Calculated properties

Calculations on a surface Mg atom (bonded to 5 O, and to N of the adsorbate; level with the adsorbate-free surface's top heavy atom) beside intact adsorbed trisilylamine on bare MgO(100) surface (areal coverage of 0.71 per square nanometer) with HSE06 ΔSCF on r2SCAN+rVV10 geometries (remark: its lab check passed, but had no case like this; its calibration, in a metal, may not carry over; at best metastable, as a reacted form is lower) yield a Mg 2p3/2 binding energy (referenced to the vacuum level of the adsorbate-free surface, calibrated to one measured line) of 53.78 eV.